Task: estimate the SOGGA result for neutral He at an interstitial site (Heᵢ) in AuAg [P-3m1, #164] (36-atom supercell) (remark: doubtful).
Answer: near-Fermi-level density of states (DOS, window half-width ≈ 0.4 eV) 0.329 states/eV per atom